When Sn$_{5}$In$_{3}$Li$_{3}$ [P6$_{3}$mc, hexagonal] is calculated with r²SCAN+rVV10, the average volume per atom is 26.5 Å³/atom.